With r2SCAN, we obtain for Bi2InS4I in C2/m (+3% biaxial strain in the (001) plane, other dimensions held) an E(ε) − E(0) of 13.61 meV atom⁻¹ and a mean biaxial stress (tension positive) of 2.499 GPa. Calculations on K2ZnCdAs2 in P-4m2 with PET-OMat-S (machine-learned potential) yield a V/N of 27.0 Å³/atom. Calculations on C$_6$H$_6$IP in P2$_1$/m, monoclinic with rVV10 yield an electron effective mass of 1.21 m0. With rev-vdW-DF2, we obtain for Cu$_2$NbO$_6$V in R3, rhombohedral (-1.5% [0001] uniaxial strain) (remark: doubtful) a reciprocal of the direction-averaged inverse hole effective mass of 2.945 m0. With rVV10, we obtain for C$_4$H$_5$N$_3$O$_2$ in P1, triclinic a reciprocal of the direction-averaged inverse hole effective mass of 1.536 m0. Calculations on C$_{42}$H$_{24}$N$_{16}$S$_2$ in P$\bar{1}$, triclinic with rVV10 yield a compression modulus of 15 GPa. With MACE-MPA-0 (machine-learned potential), we obtain for MgV3Fe8 in R3m a formation energy per atom of 0.00 eV atom⁻¹. Calculations on In$_6$O$_{12}$W in R$\bar{3}$, rhombohedral ((10$\bar{1}$0) plane strained biaxially by +2.4%) with MACE-MPA-0 (machine-learned potential) yield an E(ε) − E(0) of 9.718 meV atom⁻¹ and a mean biaxial stress (tension positive) of 4.783 GPa.